Task: estimate the r2SCAN result for Ag1 B1 Hg2 Se4 (I-4).
Answer: formation energy -0.18 eV per atom

Q: What does r2SCAN give for the (201) surface of Hf5Te (C2/m)?
A: The work function is 3.42 eV.

Task: estimate the r2SCAN result for As1 Cd1 (Pbca).
Answer: formation energy -0.16 eV per atom

Q: What does r2SCAN give for Sc15Ta16O60(AsO4) (C2)?
A: The magnetic moment is 0.00 μB per atom.

Task: estimate the r2SCAN result for Cu1 Zr2 (C2/m).
Answer: bulk modulus 109 GPa

Q: What does r2SCAN give for Cu2 Si1 (P-62m)?
A: The bulk modulus is 151 GPa.

Task: estimate the PBEsol result for Ti$_{2}$InN MAX phase.
Answer: volume 14.0 Å³ per atom

Q: What does r2SCAN give for the neutral V$_{Zn}$ defect in red ZnP$_{2}$ (Zn-rich)?
A: The formation energy is 3.46 eV.

Q: What does r2SCAN give for Na2GeSe3 (P21/c)?
A: The density is 3.67 g/cm³, the energy above competing phases is -6 meV/atom and the cohesive energy is 3.17 eV/atom.
In experiments on Na2GeSe3 (monoclinic, second modification), the density is 3.72 g/cm³ (X-ray density).

Task: estimate the HSE06 result for La4AgO7 (P-1).
Answer: computed least direct gap 1.56 eV, density 6.75 g/cm³ and energy above competing phases 43 meV/atom

Task: estimate the a learned potential, on slabs that it relaxed and DFT didn't result for Ga1 Sb3 Sn1 Zn1 (C222$_{1}$).
Answer: mean surface energy of the equilibrium shape, from slabs that a learned potential relaxed and DFT didn't 0.72 J/m², share of the equilibrium shape on its main form of face, from slabs that a learned potential relaxed and DFT didn't 18 %, flatness of the equilibrium shape, from slabs that a learned potential relaxed and DFT didn't 1.003, elongation of the equilibrium shape, from slabs that a learned potential relaxed and DFT didn't 1.01 and sphericity of the equilibrium shape, from slabs that a learned potential relaxed and DFT didn't 0.97

Q: What does HSE06 give for V2SiO5 (P-1) (remark: the magnetic order is undecided)?
A: The largest atomic moment is 1.54 μB, the magnetisation is 0.00 T and the lead of parallel spins over the best other order is -41 meV per magnetic atom.